DFT results

Q: What does r²SCAN give for a neutral magnesium self-interstitial in half-Heusler MgPtSn (pure-element reservoirs, 24-atom supercell)?
A: The formation enthalpy is -0.18 eV.

Task: estimate the GGA-PBEsol result for a neutral hafnium vacancy (site 2 of 2) in Hf₄N₇Zr₃ (space group C2/m, no. 12) (pure-element reservoirs, 42-atom supercell).
Answer: formation enthalpy 3.22 eV